Calculated properties

Compound & Space group & System & Method & Remark & Result & experimental value \\
\hline
lithium tin molybdenum oxide Li$_2$SnMoO$_6$ & No. 146 & - & GW (G0W0@PBE) & - & calculated band gap E$_g$ 3.37 eV & - \\
vanadium titanium carbide VTiC$_2$ & No. 187 & - & DFT-PBE & - & enthalpy of formation -0.55 eV per atom & - \\
WMoSi4 & C2/m & - & PET-OMAD-S (machine-learned potential) & - & V/N 13.3 A^3/atom & - \\
ordered Ti$_3$Al$_{0.5}$In$_{0.5}$C & No. 51 & (100) biaxial strain, ε$_∥$ = +3%, ε$_⊥$ = 0 & DFT (LDA) & - & DOS within ~0.4 eV of E$_F$ 0.752 states/eV per atom & - \\
MgZn3S4 & Pm & Pm order with 33% unlike pairs & PBE+D4 & doubtful: it includes the strain energy of another functional's geometry & enthalpy of formation -1.07 eV per atom & - \\
rock-salt ScN & No. 225 & - & optB88-vdW & - & enthalpy of formation -2.28 eV per atom & formation enthalpy -285 kJ/mol (298 K) \\
W-Cr compound W$_4$Cr$_3$ & No. 12 & - & MACE-MPA-0 (machine-learned potential) & - & lowest zone-centre optic mode frequency (negative when imaginary) 128.0 1/cm & - \\
ordered CdTe$_{0.75}$Se$_{0.25}$ & No. 215 & - & DFT (LDA) & - & enthalpy of formation -0.39 eV per atom & - \\